With DFT-LDA, we obtain for Cd5HgS2Se4 [P3m1] (+1.6% biaxial strain in the (0001) plane) a calculated direct gap E_g,dir of 0.196 eV.
Calculations on Al2As2GaP [I-4m2] ((001) biaxial strain, ε = +2%) with DFT (PBE) yield a strain-induced change in total energy of 6.054 meV atom⁻¹ and a mean in-plane stress (negative in compression) of 2.135 GPa.